Relaxed structures from a DFT study of Co on Si's site at the 90° Shockley partial in Si (Fd-3m)

They can include metastable forms and reference structures, such as a clean host or a free molecule. Learned potentials proposed many of the starting structures, and made any amorphous part.

The defect in the dipole's cell (CoSi575, net moment 1 μB), relaxed in r2SCAN:
576
Lattice="18.8602 -18.9094 0.0129 21.0645 18.9094 -0.0214 0 0 15.3992" pbc="T T T"
Si 19.632 -16.154 0.028
Si 21.821 -15.351 0.026
Si 15.046 -13.026 0.023
Si 21.733 -12.994 0.018
Si 17.273 -12.223 0.023
Si 23.918 -12.163 0.014
Si 10.549 -9.868 0.02
Si 17.252 -9.851 0.016
Si 23.897 -9.822 0.008
Si 19.48 -9.061 0.013
Si 19.518 -6.697 0.011
Si 8.259 -5.884 0.014
Si 15.071 -5.897 0.007
Si 21.747 -5.904 0.006
Si 28.341 -5.935 0.011
Si 28.386 -3.595 0.003
Si 8.184 -3.511 0.004
Si 15.171 -3.53 0.005
Si 21.858 -3.544 0.004
Si 3.674 -2.758 0.028
Si 17.445 -2.755 0.003
Si 17.745 -0.405 0.011
Si 36.577 -0.437 0.042
Si 1.068 0.393 0.044
Si 20.263 2.75 0.003
Si 33.952 2.671 0.035
Si 7.338 2.792 0.005
Si 13.744 2.897 0.016
Si 29.342 3.423 0.038
Si 22.514 3.543 0.001
Si 36.188 3.504 0.017
Si 15.954 3.608 0.006
Si 29.365 5.822 0.019
Si 16.015 5.944 0.009
Si 22.618 5.902 0.002
Si 31.61 6.639 0.005
Si 18.224 6.718 0.003
Si 24.863 6.676 0.004
Si 24.893 9.044 0.004
Si 11.643 9.07 -0.011
Si 18.243 9.066 0.008
Si 13.847 9.838 0.027
Si 27.128 9.826 0.016
Si 20.454 9.851 0.001
Si 20.418 12.207 0.003
Si 27.102 12.203 0.006
Si 15.992 13.009 0.021
Si 22.628 12.993 0.002
Si 22.53 15.352 0.004
Si 18.081 16.132 0.015
Si 34.746 -3.536 0.054
Si 30.593 -2.852 0.114
Si 3.338 -0.4 0.089
Si 7.628 0.428 0.077
Si 13.82 12.175 0.06
Si 13.35 0.614 0.263
Si 31.309 -0.642 0.467
Si 11.136 0.618 1.257
Si 11.72 -3.425 1.808
Si 27.746 -0.449 1.848
Co 33.209 -0.424 1.79
Si 10.578 2.869 1.761
Si 18.414 -12.997 1.944
Si 25.026 -12.954 1.924
Si 13.895 -12.258 1.948
Si 20.623 -12.202 1.94
Si 13.895 -9.865 1.935
Si 20.595 -9.845 1.934
Si 27.195 -9.807 1.905
Si 16.132 -9.065 1.943
Si 29.416 -9.072 1.924
Si 9.431 -9.043 1.946
Si 22.804 -9.042 1.934
Si 16.169 -6.687 1.943
Si 22.839 -6.69 1.929
Si 29.419 -6.744 1.928
Si 9.435 -6.638 1.934
Si 18.416 -5.908 1.937
Si 25.057 -5.908 1.919
Si 11.687 -5.825 1.872
Si 25.157 -3.554 1.917
Si 18.523 -3.543 1.938
Si 20.775 -2.75 1.925
Si 27.384 -2.793 1.941
Si 14.058 -2.7 1.909
Si 21.06 -0.399 1.907
Si 23.337 0.388 1.852
Si 37.674 0.386 1.936
Si 23.628 2.739 1.911
Si 4.073 2.762 1.939
Si 16.968 2.758 1.935
Si 25.922 3.487 1.905
Si 6.225 3.611 1.908
Si 19.194 3.55 1.93
Si 12.712 3.733 1.921
Si 32.722 5.808 1.935
Si 19.296 5.907 1.927
Si 25.991 5.864 1.916
Si 12.734 6.041 1.929
Si 14.948 6.744 1.933
Si 21.521 6.698 1.926
Si 8.346 6.777 1.862
Si 28.268 9.026 1.938
Si 14.951 9.073 1.944
Si 21.554 9.058 1.928
Si 23.78 9.845 1.927
Si 17.147 9.863 1.93
Si 17.107 12.211 1.931
Si 23.753 12.21 1.929
Si 19.306 12.989 1.93
Si 25.977 13.008 1.931
Si 19.203 15.337 1.932
Si 21.389 16.14 1.926
Si 21.058 18.496 1.93
Si 16.308 -16.162 1.953
Si 18.511 -15.354 1.952
Si 31.614 -5.952 2.017
Si 4.83 -3.535 1.955
Si 7.055 -2.706 1.961
Si 33.718 -2.643 2
Si 14.532 -0.372 2.009
Si 4.472 0.414 2.008
Si 16.75 0.403 1.958
Si 30.416 2.636 2.017
Si 32.737 3.398 1.957
Si 28.253 6.625 1.956
Si 31.589 -3.604 2.079
Si 6.787 -0.34 2.111
Si 30.017 0.29 2.277
Si 11.234 -0.341 3.466
Si 34.315 0.221 3.69
Si 26.586 0.36 3.725
Si 9.467 3.685 3.696
Si 26.089 -9.07 3.837
Si 26.095 -6.743 3.845
Si 12.793 -6.633 3.828
Si 21.858 -3.547 3.844
Si 24.089 -2.757 3.836
Si 10.659 -2.648 3.756
Si 24.346 -0.406 3.794
Si 33.983 2.624 3.833
Si 13.685 2.785 3.827
Si 20.275 2.751 3.849
Si 22.527 3.54 3.837
Si 36.196 3.5 3.849
Si 22.629 5.904 3.843
Si 9.45 6.011 3.764
Si 24.877 6.681 3.839
Si 11.642 6.779 3.85
Si 18.233 9.048 3.85
Si 24.91 9.058 3.845
Si 27.145 12.251 3.85
Si 19.639 -16.151 3.876
Si 21.826 -15.345 3.875
Si 15.055 -13.034 3.867
Si 21.73 -12.994 3.865
Si 17.279 -12.227 3.868
Si 23.923 -12.195 3.858
Si 10.546 -9.87 3.869
Si 17.258 -9.858 3.862
Si 23.889 -9.852 3.854
Si 19.485 -9.065 3.859
Si 12.776 -9.034 3.851
Si 19.523 -6.703 3.856
Si 28.311 -6.042 3.851
Si 15.055 -5.871 3.865
Si 21.749 -5.904 3.852
Si 8.321 -5.804 3.867
Si 28.334 -3.738 3.859
Si 34.796 -3.57 3.872
Si 15.129 -3.493 3.869
Si 8.309 -3.388 3.858
Si 3.651 -2.766 3.871
Si 17.424 -2.742 3.863
Si 3.324 -0.406 3.875
Si 17.728 -0.392 3.917
Si 36.619 -0.429 3.855
Si 1.086 0.399 3.854
Si 13.432 0.427 3.901
Si 20.002 0.398 3.863
Si 27.001 2.694 3.86
Si 7.293 2.894 3.859
Si 15.902 3.557 3.855
Si 29.36 5.811 3.908
Si 15.992 5.91 3.857
Si 31.607 6.636 3.862
Si 18.206 6.696 3.85
Si 11.639 9.1 3.855
Si 13.855 9.831 3.873
Si 20.444 9.839 3.853
Si 27.15 9.858 3.855
Si 13.842 12.158 3.902
Si 20.411 12.194 3.854
Si 16.015 12.987 3.86
Si 22.618 12.985 3.852
Si 22.515 15.341 3.851
Si 18.115 16.134 3.866
Si 30.466 -2.878 4.024
Si 29.336 3.407 3.962
Si 7.7 0.603 4.127
Si 29.956 -0.626 4.519
Si 9.904 0.607 5.127
Si 27.727 -0.605 5.502
Si 10.443 2.852 5.629
Si 11.709 -3.434 5.742
Si 33.464 -0.427 5.746
Si 23.329 0.401 5.742
Si 8.355 6.748 5.714
Si 16.302 -16.162 5.802
Si 18.507 -15.358 5.802
Si 18.413 -13 5.796
Si 25.021 -12.944 5.797
Si 13.938 -12.214 5.788
Si 20.621 -12.208 5.792
Si 20.588 -9.852 5.787
Si 13.914 -9.836 5.773
Si 27.194 -9.828 5.758
Si 16.149 -9.051 5.784
Si 22.796 -9.058 5.779
Si 29.4 -9.064 5.792
Si 9.428 -9.046 5.793
Si 16.182 -6.682 5.778
Si 22.821 -6.711 5.778
Si 29.401 -6.742 5.799
Si 9.432 -6.645 5.79
Si 31.606 -5.997 5.842
Si 18.427 -5.905 5.779
Si 25.032 -5.939 5.77
Si 11.68 -5.832 5.766
Si 4.816 -3.552 5.787
Si 25.098 -3.602 5.769
Si 18.537 -3.546 5.775
Si 27.308 -2.886 5.757
Si 33.721 -2.793 5.81
Si 7.025 -2.709 5.775
Si 14.019 -2.695 5.818
Si 20.789 -2.749 5.77
Si 21.082 -0.399 5.774
Si 4.312 0.407 5.828
Si 16.593 0.408 5.841
Si 37.732 0.394 5.757
Si 4.075 2.772 5.788
Si 16.956 2.752 5.781
Si 23.607 2.752 5.769
Si 19.19 3.543 5.771
Si 25.881 3.522 5.765
Si 32.865 3.485 5.78
Si 6.232 3.629 5.803
Si 12.657 3.586 5.753
Si 12.702 5.932 5.76
Si 19.294 5.903 5.773
Si 25.974 5.889 5.772
Si 32.786 5.866 5.774
Si 14.914 6.701 5.781
Si 21.523 6.688 5.77
Si 28.23 6.659 5.801
Si 14.935 9.043 5.794
Si 21.554 9.048 5.774
Si 28.258 9.046 5.785
Si 17.141 9.829 5.774
Si 23.78 9.833 5.772
Si 17.117 12.175 5.772
Si 23.749 12.198 5.773
Si 19.309 12.982 5.783
Si 25.97 12.993 5.773
Si 19.221 15.335 5.786
Si 21.407 16.143 5.782
Si 21.123 18.507 5.773
Si 31.592 -3.675 5.894
Si 6.522 -0.374 5.886
Si 14.269 -0.333 5.946
Si 30.639 2.67 5.88
Si 31.269 0.368 6.162
Si 9.807 -0.373 7.315
Si 26.773 0.334 7.509
Si 10.406 -2.681 7.6
Si 24.455 -0.409 7.622
Si 34.535 0.373 7.632
Si 9.461 3.674 7.589
Si 9.439 5.997 7.641
Si 19.64 -16.15 7.729
Si 21.827 -15.348 7.726
Si 15.071 -12.998 7.721
Si 21.737 -12.991 7.717
Si 17.292 -12.203 7.722
Si 23.921 -12.162 7.713
Si 10.549 -9.868 7.716
Si 17.262 -9.838 7.715
Si 23.898 -9.82 7.707
Si 12.784 -9.055 7.7
Si 19.488 -9.052 7.712
Si 26.105 -9.038 7.683
Si 12.815 -6.668 7.677
Si 19.52 -6.691 7.71
Si 26.128 -6.699 7.695
Si 8.257 -5.883 7.714
Si 15.071 -5.896 7.705
Si 21.748 -5.901 7.704
Si 28.34 -5.932 7.716
Si 28.386 -3.587 7.719
Si 34.813 -3.64 7.705
Si 8.182 -3.509 7.704
Si 15.171 -3.529 7.703
Si 21.855 -3.541 7.702
Si 3.68 -2.759 7.729
Si 17.446 -2.754 7.7
Si 24.089 -2.751 7.69
Si 17.748 -0.404 7.706
Si 36.738 -0.416 7.699
Si 19.989 0.4 7.681
Si 27.024 2.693 7.655
Si 34.018 2.703 7.721
Si 7.335 2.79 7.705
Si 20.261 2.752 7.7
Si 13.744 2.896 7.715
Si 29.332 3.43 7.731
Si 22.513 3.543 7.695
Si 36.225 3.548 7.714
Si 15.954 3.607 7.703
Si 29.361 5.827 7.714
Si 16.015 5.943 7.705
Si 22.617 5.902 7.7
Si 31.609 6.638 7.696
Si 11.644 6.739 7.681
Si 18.225 6.716 7.7
Si 24.861 6.676 7.7
Si 24.891 9.044 7.703
Si 11.643 9.06 7.688
Si 18.245 9.064 7.704
Si 13.848 9.824 7.723
Si 20.456 9.846 7.702
Si 27.126 9.828 7.712
Si 20.424 12.199 7.706
Si 27.1 12.204 7.704
Si 16.023 12.938 7.699
Si 22.632 12.991 7.703
Si 22.538 15.35 7.706
Si 18.108 16.129 7.706
Si 30.599 -2.858 7.845
Si 3.356 -0.399 7.795
Si 1.098 0.398 7.753
Si 7.62 0.426 7.779
Si 13.828 12.155 7.754
Si 13.35 0.613 7.962
Si 31.14 -0.614 8.338
Si 11.135 0.616 8.956
Si 33.335 -0.612 9.356
Si 11.721 -3.424 9.508
Si 23.32 0.391 9.549
Si 10.577 2.867 9.461
Si 18.421 -12.989 9.644
Si 25.02 -12.961 9.625
Si 13.895 -12.257 9.642
Si 20.628 -12.199 9.64
Si 13.892 -9.864 9.633
Si 20.596 -9.842 9.634
Si 27.184 -9.822 9.604
Si 16.132 -9.063 9.642
Si 29.402 -9.098 9.622
Si 9.431 -9.044 9.643
Si 22.804 -9.043 9.633
Si 29.399 -6.779 9.625
Si 16.167 -6.686 9.642
Si 22.834 -6.692 9.628
Si 9.435 -6.638 9.633
Si 18.415 -5.907 9.636
Si 25.049 -5.91 9.619
Si 11.688 -5.824 9.572
Si 25.14 -3.558 9.617
Si 18.52 -3.542 9.637
Si 33.747 -2.898 9.639
Si 27.355 -2.786 9.643
Si 14.06 -2.7 9.608
Si 20.771 -2.75 9.623
Si 21.049 -0.398 9.604
Si 27.599 -0.427 9.552
Si 37.722 0.404 9.642
Si 23.619 2.74 9.61
Si 4.069 2.759 9.643
Si 16.969 2.759 9.634
Si 32.728 3.388 9.629
Si 25.911 3.491 9.603
Si 6.222 3.606 9.61
Si 19.195 3.552 9.63
Si 12.712 3.729 9.62
Si 32.717 5.801 9.621
Si 19.294 5.91 9.63
Si 25.986 5.868 9.615
Si 12.734 6.036 9.629
Si 14.95 6.738 9.632
Si 21.522 6.696 9.627
Si 8.339 6.765 9.562
Si 28.265 9.031 9.635
Si 14.954 9.064 9.643
Si 21.553 9.056 9.631
Si 17.153 9.848 9.633
Si 23.779 9.844 9.629
Si 17.118 12.189 9.636
Si 23.752 12.209 9.633
Si 19.31 12.985 9.631
Si 25.976 13.007 9.633
Si 19.212 15.335 9.629
Si 21.396 16.14 9.628
Si 21.087 18.5 9.643
Si 16.323 -16.147 9.653
Si 18.522 -15.346 9.654
Si 31.593 -6.017 9.714
Si 4.829 -3.536 9.66
Si 7.053 -2.707 9.664
Si 14.535 -0.371 9.708
Si 4.466 0.411 9.723
Si 16.755 0.403 9.657
Si 30.378 2.647 9.715
Si 28.247 6.633 9.65
Si 31.575 -3.694 9.776
Si 6.783 -0.341 9.819
Si 29.791 0.34 9.97
Si 11.236 -0.341 11.165
Si 34.266 0.347 11.333
Si 9.466 3.682 11.396
Si 26.085 -9.073 11.536
Si 26.089 -6.746 11.543
Si 12.793 -6.633 11.528
Si 28.304 -6.046 11.544
Si 28.326 -3.74 11.547
Si 21.848 -3.549 11.545
Si 24.074 -2.759 11.537
Si 10.66 -2.649 11.457
Si 24.294 -0.404 11.51
Si 36.56 -0.42 11.495
Si 26.509 0.371 11.451
Si 33.981 2.705 11.525
Si 13.686 2.785 11.527
Si 22.527 3.538 11.54
Si 36.203 3.53 11.544
Si 22.629 5.902 11.546
Si 9.448 6.007 11.464
Si 24.877 6.68 11.542
Si 11.641 6.772 11.55
Si 24.91 9.057 11.547
Si 18.102 16.143 11.547
Si 19.635 -16.151 11.583
Si 21.823 -15.347 11.579
Si 15.061 -13.013 11.564
Si 21.727 -12.996 11.567
Si 17.284 -12.216 11.566
Si 23.92 -12.198 11.56
Si 10.546 -9.873 11.565
Si 17.261 -9.851 11.562
Si 23.886 -9.855 11.555
Si 19.486 -9.062 11.559
Si 12.775 -9.034 11.55
Si 19.521 -6.702 11.556
Si 15.055 -5.871 11.565
Si 21.745 -5.905 11.552
Si 8.322 -5.805 11.568
Si 34.811 -3.61 11.593
Si 15.13 -3.492 11.57
Si 8.31 -3.389 11.559
Si 3.647 -2.767 11.577
Si 17.425 -2.742 11.565
Si 3.311 -0.409 11.595
Si 17.73 -0.392 11.619
Si 1.066 0.397 11.585
Si 13.434 0.426 11.601
Si 20.005 0.398 11.569
Si 26.979 2.699 11.562
Si 20.274 2.751 11.552
Si 7.293 2.892 11.561
Si 15.903 3.557 11.556
Si 29.349 5.829 11.604
Si 15.992 5.91 11.56
Si 31.604 6.632 11.555
Si 18.205 6.699 11.557
Si 11.637 9.091 11.554
Si 18.23 9.053 11.563
Si 13.856 9.812 11.573
Si 20.442 9.84 11.557
Si 27.15 9.858 11.556
Si 13.843 12.132 11.602
Si 20.407 12.196 11.56
Si 27.146 12.25 11.551
Si 16.017 12.959 11.568
Si 22.614 12.986 11.556
Si 22.509 15.343 11.558
Si 30.462 -2.883 11.703
Si 29.308 3.435 11.652
Si 7.702 0.602 11.83
Si 29.88 -0.633 12.152
Si 9.908 0.607 12.827
Si 27.692 -0.622 13.19
Si 33.377 -0.418 13.321
Si 10.445 2.853 13.33
Si 11.711 -3.435 13.442
Si 27.293 -2.901 13.449
Si 8.354 6.747 13.414
Si 16.276 -16.167 13.502
Si 18.489 -15.368 13.504
Si 18.401 -13.008 13.496
Si 25.02 -12.946 13.498
Si 13.934 -12.214 13.489
Si 20.612 -12.215 13.493
Si 20.582 -9.858 13.488
Si 13.913 -9.835 13.475
Si 27.192 -9.83 13.457
Si 16.148 -9.052 13.485
Si 22.791 -9.064 13.479
Si 29.398 -9.067 13.489
Si 9.429 -9.049 13.492
Si 16.181 -6.683 13.48
Si 22.815 -6.717 13.478
Si 29.397 -6.746 13.491
Si 9.434 -6.647 13.489
Si 31.602 -6.009 13.53
Si 18.426 -5.906 13.48
Si 25.026 -5.947 13.469
Si 11.681 -5.833 13.466
Si 4.815 -3.553 13.489
Si 25.086 -3.612 13.466
Si 18.536 -3.547 13.478
Si 20.787 -2.75 13.475
Si 33.693 -2.775 13.484
Si 7.025 -2.71 13.476
Si 14.02 -2.695 13.519
Si 21.077 -0.4 13.488
Si 4.314 0.407 13.534
Si 16.594 0.408 13.543
Si 23.322 0.4 13.469
Si 37.6 0.377 13.47
Si 30.613 2.697 13.549
Si 4.074 2.771 13.49
Si 16.956 2.752 13.483
Si 23.605 2.751 13.476
Si 19.191 3.542 13.474
Si 25.879 3.522 13.475
Si 32.842 3.499 13.484
Si 6.232 3.629 13.504
Si 12.658 3.587 13.454
Si 12.702 5.933 13.462
Si 19.294 5.902 13.477
Si 25.974 5.89 13.477
Si 32.779 5.875 13.478
Si 14.915 6.702 13.485
Si 21.523 6.688 13.472
Si 28.23 6.661 13.508
Si 14.934 9.043 13.501
Si 21.554 9.049 13.476
Si 28.258 9.047 13.488
Si 17.134 9.844 13.491
Si 23.78 9.833 13.474
Si 17.1 12.196 13.501
Si 23.749 12.198 13.474
Si 19.296 12.994 13.483
Si 25.97 12.992 13.475
Si 19.196 15.35 13.484
Si 21.387 16.147 13.486
Si 21.042 18.502 13.486
Si 31.581 -3.692 13.572
Si 6.524 -0.375 13.589
Si 14.27 -0.333 13.646
Si 31.196 0.393 13.741
Si 9.813 -0.373 15.013
Si 26.825 0.319 15.23
Si 10.408 -2.681 15.299
Si 24.485 -0.414 15.336
Si 34.272 0.285 15.341
Si 9.463 3.678 15.289
Si 9.441 6.001 15.341
Si 12.785 -9.056 15.402
Si 26.104 -9.04 15.382
Si 12.815 -6.669 15.378
Si 26.129 -6.702 15.393
Si 24.096 -2.754 15.392
Si 19.986 0.399 15.39
Si 27.036 2.685 15.359
Si 11.645 6.746 15.382
